First-principles data

We ran r2SCAN on an O atom (bonded to 1 In and 2 Zn at 1.91 to 2.09 Å) in amorphous InGaZnO4 with a low mass density of 4.75 g cm⁻³ (pristine structure from quench run 2) (remark: such values missed their lab check; a learned potential made the glass) and found that its oxygen-17 quadrupolar coupling C_Q is 5.16 MHz and its asymmetry parameter η of the electric field gradient tensor is 0.18.